Q: What does HSE06-D3(BJ)//r2SCAN+rVV10 give for H2O adsorbed on a full inhibitor layer of acetylacetone (enol) (bound by Hacac + NH2* → C5H7O2* + NH3; 3.4 per nm²) on amorphous Si₃N₄ surface with 4.3 NH₂ nm⁻² and 4.3 NH nm⁻² (1.16 nm² cell) (remark: r2SCAN+rVV10 missed its lab check on layers' densities and losses; one patch of a glass that a learned potential made; the slab has a lower form)?
A: The non-dissociative adsorption energy (negative if bound) is -0.37 eV.

Task: estimate the r2SCAN+rVV10 result for tetrakis(dimethylamido)hafnium adsorbed on a full inhibitor layer of trimethoxy(phenyl)silane (bound by SiPh(OMe)3 + H* → SiC8H11O2* + CH4O; 2.5 per nm²) on a-HfO₂ slab with 6.7 surface OH per nm² (1.19 nm² cell) (remark: not checked against measurements; one patch of a glass that a learned potential made).
Answer: non-dissociative adsorption energy (negative if bound) -0.86 eV

Q: What does optB88-vdW//r2SCAN+rVV10 give for dicarbonyl(cyclopentadienyl)(ethyl)ruthenium adsorbed on a full inhibitor layer of bis(dimethylamino)dimethylsilane (bound by SiMe2(NMe2)2 + H* → SiC4H12N* + C2H7N; 0.7 per nm²) on methylated amorphous SiO2 (a model of SiOCH), with 2.8 Si-CH3 and 1.4 OH per nm² (1.45 nm² cell) (remark: not checked against measurements; one patch of a glass that a learned potential made; the slab may have a lower form)?
A: The non-dissociative adsorption energy (negative if bound) is -0.88 eV.

Task: estimate the rev-vdW-DF2//r2SCAN+rVV10 result for MoF6 adsorbed on a-Al₂O₃ (F coverage: 7.2 nm⁻²) (1.11 nm² cell) (remark: not checked against measurements; a lower, reacted state exists; includes a rearrangement of the surface; one patch of a glass that a learned potential made; the slab has a lower form).
Answer: non-dissociative adsorption energy (negative if bound) -1.65 eV

Task: estimate the rev-vdW-DF2//r2SCAN+rVV10 result for MoCl5 adsorbed on a full inhibitor layer of trimethoxy(propyl)silane (bound by Si(nPr)(OMe)3 + H* → SiC5H13O2* + CH4O; 2.3 per nm²) on hydroxylated monoclinic ZrO2(-111), with 4.5 bridging OH per nm² (1.33 nm² cell) (remark: not checked against measurements; includes a rearrangement of the surface).
Answer: non-dissociative adsorption energy (negative if bound) -0.40 eV

Task: estimate the ωB97M-V//r2SCAN+rVV10 result for HfCl4 adsorbed on a full inhibitor layer of acetic acid (bound by AcOH + OH* → C2H3O2* + H2O; 3.9 per nm²), less one molecule per cell, on a-Ta₂O₅ slab with 4.7 surface OH per nm² (1.27 nm² cell) (remark: not checked against measurements; one patch of a glass that a learned potential made; the slab has a lower form).
Answer: non-dissociative adsorption energy (negative if bound) -2.24 eV

Task: estimate the rev-vdW-DF2//r2SCAN+rVV10 result for MoOCl4 adsorbed on a full inhibitor layer of 3-hexyne (bound by hexyne → C6H9* + ½ H2; 3.4 per nm²) on clean tungsten (110) surface (1.48 nm² cell) (remark: not checked against measurements; the adsorbed precursor is ionized, so this holds only at about one per cell).
Answer: non-dissociative adsorption energy (negative if bound) -1.41 eV

Task: estimate the r2SCAN+rVV10 result for MoCl5 adsorbed on H/Ru(0001) (θ = 1 ML, fcc hollows) (1.01 nm² cell) (remark: not checked against measurements; crowded by its periodic images; the adsorbed molecule is an ion).
Answer: non-dissociative adsorption energy (negative if bound) -0.83 eV